Computed values

ordered Cd$_{0.2}$Zn$_{0.8}$O (I$\bar{4}$m2) was studied in PET-OMat-S (machine-learned potential), where its V/N equals 13 Å³/atom.
Ag$_2$Se (Pn$\bar{3}$m) was studied in PBE+D3, where its C$_{11}$ equals 41.89 GPa, its C$_{12}$ equals 42.88 GPa and its C$_{44}$ equals -1.78 GPa.